PBEsol run on Li2TlPO4 (space group I-42m) (remark: without LO-TO splitting) finished: highest optical phonon frequency at Γ = 960 cm⁻¹
HSE06 run on Y2ZnGeN4 (space group I-4) (remark: without LO-TO splitting) finished: highest optical phonon frequency at Γ = 694 cm⁻¹
SevenNet-l3i5 (machine-learned potential) run on Ca3W2N6 (space group I4/mmm) (remark: without LO-TO splitting) finished: highest optical phonon frequency at Γ = 876 cm⁻¹
r²SCAN+rVV10 run on HfSeTe (space group P3m1), at 4.5 GPa (remark: without LO-TO splitting) finished: highest optical phonon frequency at Γ = 217 cm⁻¹
PBEsol run on Hf2PdAl3 (space group R-3m) (remark: without LO-TO splitting) finished: highest optical phonon frequency at Γ = 475 cm⁻¹
HSE06 run on Ni3InSn2 (space group P6/mmm), +3% biaxial strain in the (0001) plane (remark: without LO-TO splitting) finished: highest optical phonon frequency at Γ = 246 cm⁻¹
PBEsol run on Y3AuAl3Si2 (space group P-62m) (remark: without LO-TO splitting) finished: highest optical phonon frequency at Γ = 306 cm⁻¹
HSE06 run on V6IrAl (space group Pm-3) (remark: without LO-TO splitting) finished: highest optical phonon frequency at Γ = 374 cm⁻¹
r2SCAN run on Cr2FeAl (space group Pmmm) (remark: doubtful: it relaxed to a cell whose proportions differ from the given one's by over 8%; without LO-TO splitting) finished: highest optical phonon frequency at Γ = 364 cm⁻¹
r2SCAN run on InAl3N4 (space group R3m) (remark: without LO-TO splitting) finished: highest optical phonon frequency at Γ = 845 cm⁻¹
r2SCAN run on VCuZn6 (space group P4/mmm) (remark: without LO-TO splitting) finished: highest optical phonon frequency at Γ = 258 cm⁻¹
HSE06 run on NbSn2 (space group I4/mcm) (remark: without LO-TO splitting) finished: highest optical phonon frequency at Γ = 241 cm⁻¹